Calculated properties

| Compound | Case | Functional | Remark | Oxygen-17 quadrupolar coupling C_Q [MHz] | Quadrupolar asymmetry parameter ηQ |
|---|---|---|---|---|---|
| amorphous InGaZnO4 of low density (4.75 g/cm³) | O atom (bonded to 2 In and 1 Ga at 1.84 to 2.41 Å), defect-free, quenched sample 2 | DFT-r2SCAN | such values missed their lab check; a learned potential made the glass | -4.71 | 0.88 |